SCAN+rVV10 gives Al2In2NSb3 in P3m1, No. 156 a volume of 26.7 Å³/atom.
PBEsol gives In4PAs2Sb in I-4, No. 82 a shear modulus (Hill average) of 25.60 GPa, a Young's modulus (Hill average) of 66.32 GPa, an elastic constant C11 of 76.59 GPa, an elastic constant C12 of 42.76 GPa, an elastic constant C13 of 42.85 GPa and an elastic constant C33 of 76.46 GPa.
HISS predicts that WV in Cmmm, No. 65 has a calculated band gap of 0.00 eV.
WC predicts that HgAgLiSiSe3Te in P1, No. 1 (remark: doubtful: it includes the strain energy of another functional's geometry) has a formation energy of -0.41 eV/atom.
LDA predicts that Os2B3 in P6_3/mmc, No. 194 has a formation energy of -0.27 eV/atom.
MS2 predicts that TiRhBi in F-43m has a volume of 19.9 Å³/atom.
PET-MAD-S 1.6 (machine-learned potential) predicts that CGe2 in I4_1/amd, No. 141 has a formation energy of 0.56 eV/atom.
HSE06 gives AlIn3N2As2 in Cm, No. 8 a formation energy of -0.08 eV/atom.
r2SCAN gives Ba2Mg4P2SbAs in I4mm a mean electron effective mass of 0.34 m_e.
PBEsol gives LaPdPb in P63mc a volume of 24.5 Å³/atom.
r2SCAN+D4 gives BiAgLi2S4 in I-42m, No. 121 (remark: doubtful) a mean electronic relative permittivity of 9.160 and a long-wavelength refractive index (mean over directions) of 3.026.
HSE06 gives NbTaSrCa3O9 in P3m1, No. 156 a calculated band gap of 4.54 eV.
PET-OMAD-S+D3(BJ) (machine-learned potential) predicts that ScSbSe3 in P21/m (+1% uniaxial strain along [100]) has a lowest optical phonon at the zone centre (negative if imaginary) of 52.60 cm⁻¹.
DD-r2SCANH predicts that MgCsRbBrCl3 in I4mm, No. 107 (+3% (001) biaxial strain, out-of-plane dimension fixed) has a calculated band gap of 7.71 eV.
SevenNet-l3i5 (machine-learned potential) gives HgZnBeTe3 in Cc, No. 9 a shear modulus (Hill average) of 18.14 GPa, a Young's modulus (Hill average) of 47.77 GPa, a Poisson's ratio (Hill average) of 0.317, a longitudinal speed of sound in a polycrystal of 3.303 km/s, a transverse speed of sound in a polycrystal of 1.711 km/s and an elastic Debye temperature of 184.8 K.
vdW-DF-cx gives ZrNbAl4 in P6/mmm a density of states within about 0.4 eV of the Fermi level of 0.739 states/eV per atom and a highest zone-centre vibration of the computed cell of 396.4 cm⁻¹.